LiGaC in P63/mmc by GW (G0W0 from PBE) -> calculated band gap E$_g$ 1.57 eV
C$_4$Cl$_3$CoO$_4$Ge in R3, on the lattice of C4Cl3CoO4Si by DD-r²SCANH -> calculated band gap E$_g$ 6.65 eV
YNi in P63/mmc by PBEsol -> calculated band gap E$_g$ 0.00 eV
Mg$_8$Pt$_4$Pd$_2$ZnCu in P2/m by HSE12s -> calculated band gap E$_g$ 0.00 eV
scandium copper aluminum oxide (Sc$_2$CuAlO$_5$) in P3m1 by GW (G0W0 from r²SCAN) -> calculated band gap E$_g$ 1.22 eV
Bi$_2$O$_2$Se in I4/mmm, +0.75% shear strain between [001] and [100] by r2SCAN -> calculated band gap E$_g$ 0.83 eV
2H-LiTaS$_2$ in P6$_3$/mmc, -1.5% uniaxial strain along [1-100], other dimensions held by HSE06@PBE -> calculated band gap E$_g$ 1.10 eV
SnZnSSe in P3m1, +2% biaxial strain in the (0001) plane by LDA -> calculated band gap E$_g$ 0.52 eV
ordered LiSn$_{0.5}$Ge$_{0.5}$O$_2$ in Cm by HSE06 -> calculated band gap E$_g$ 3.86 eV
AlNF in C2/m, on the lattice of InNF by HSE06 -> calculated band gap E$_g$ 1.54 eV
InAl$_5$As$_5$Sb in Cm, +1.6% uniaxial strain along [010] by B1WC -> calculated band gap E$_g$ 1.76 eV
nickel mercury fluoride (NiHgF$_6$) in R-3 by PBE0 -> calculated band gap E$_g$ 3.90 eV
aluminum gallium tin oxide (Al$_2$Ga$_2$SnO$_8$) in C2/m by r2SCAN -> calculated band gap E$_g$ 3.68 eV
W2B3 in Imm2, -0.5% biaxial strain in the (100) plane by r²SCAN-L -> calculated band gap E$_g$ 0.00 eV
tetragonal CHN, at 4 GPa by vdW-DF-cx -> calculated band gap E$_g$ 6.02 eV
Cs2KYBr6 in Fm-3m, +3.6% biaxial strain in the (001) plane by HSE06 -> calculated band gap E$_g$ 5.30 eV